Calculated properties

## HfZrSnSe6 (P3m1)
GLLB-SC results
average electron effective mass: 0.45 mₑ

## MoSSe (Cm)
PBE+D3(BJ) results
remark: doubtful
average electron effective mass: 0.56 mₑ

## Pb4SnTe5 (C2/m), +1% biaxial strain in the (100) plane
PBEsol results
average electron effective mass: 0.12 mₑ

## Zn5Se3Te2 (Imm2), under uniaxial strain of +2% in the [001] direction
r²SCAN results
average electron effective mass: 0.12 mₑ

## Ge7Si3 (R3m), biaxial ε∥ = +0.8%, (10-10) plane
GFN1-xTB (tight binding) results
remark: doubtful: the gap is so narrow that the bands may be inverted
average electron effective mass: 0.38 mₑ

## NaSb (P21/c), biaxial ε∥ = -1.6%, (100) plane
r²SCAN results
average electron effective mass: 0.28 mₑ

## SnSi6C7 (R3m), biaxial ε∥ = -2%, (0001) plane
PBEsol results
remark: doubtful: the gap is so narrow that the bands may be inverted
average electron effective mass: 0.40 mₑ

## GeSi3O8 (P-4)
PBEsol results
average electron effective mass: 0.60 mₑ

## Ga3Al2P4As (Cm)
GLLB-SC results
remark: doubtful
average electron effective mass: 0.37 mₑ

## ScBiAl2O6 (R3), +3% biaxial strain in the (0001) plane, other dimensions held
PBE results
average electron effective mass: 0.70 mₑ

## plumbous bromide (P42/mnm), biaxial ε∥ = +1%, (001) plane
r²SCAN results
average electron effective mass: 0.33 mₑ

## SnGeSSe (Pm), biaxial ε∥ = +3%, (001) plane
r²SCAN+rVV10 results
average electron effective mass: 0.29 mₑ

## LuScInN3 (Imm2)
PBEsol results
average electron effective mass: 0.36 mₑ

## calcite-type indium(III) borate, biaxial ε∥ = -3%, (10-10) plane
r²SCAN results
average electron effective mass: 0.45 mₑ

## KHfAsCl2 (P-6m2)
PBE results
remark: doubtful
average electron effective mass: 1.43 mₑ

## Zn6MoWN8 (Pm), biaxial ε∥ = +0.5%, (010) plane
r²SCAN results
average electron effective mass: 1.53 mₑ

## VCoSi (F-43m)
PBE results
average electron effective mass: 0.37 mₑ

## Ge3Si13 (Pm), biaxial ε∥ = +0.75%, (001) plane
GFN1-xTB (tight binding) results
remark: doubtful
average electron effective mass: 0.36 mₑ

## H2SiMoO6 (R-3)
r²SCAN results
average electron effective mass: 1.28 mₑ

## CdPbTe2 (P3m1), on the lattice of CdHgTe2
mBJ results
average electron effective mass: 0.23 mₑ

## In2Ga2SSe3 (P3m1)
PBE+D3(BJ) results
average electron effective mass: 0.10 mₑ

## Sn3SiO8 (Cmmm)
AM05 results
average electron effective mass: 0.21 mₑ

## Zn4Te3S (P-43m), biaxial ε∥ = -0.8%, (001) plane
rSCAN results
average electron effective mass: 0.26 mₑ

## cubic strontium tin oxide, under uniaxial strain of -2% in the [111] direction
TPSS results
average electron effective mass: 0.20 mₑ

## corundum-type diindium trioxide (R-3c), biaxial ε∥ = -2.4%, (0001) plane
GLLB-SC results
average electron effective mass: 0.24 mₑ
experiment: unstrained In2O3 (Ia-3): electron mass 0.3 m_e (density-of-states)

## Mo2SeS3, sheet, +1.2% uniaxial strain along a shortest lattice vector
PBE results
average electron effective mass: 0.47 mₑ

## Li16Sb2N8O (R-3), at 3 GPa
PBE results
average electron effective mass: 0.45 mₑ

## GeZnO2 (P3m1)
PBE results
average electron effective mass: 0.36 mₑ

## YSb2BN4 (Cm), at 6 GPa
r²SCAN+rVV10 results
average electron effective mass: 0.58 mₑ

## MgGeO2 (Cm)
LDA results
average electron effective mass: 0.88 mₑ

## Ga4TeSeS2 (P3m1)
PBE+D3(BJ) results
average electron effective mass: 0.14 mₑ

## CaZn2CdO4 (Pm)
PBE results
average electron effective mass: 0.18 mₑ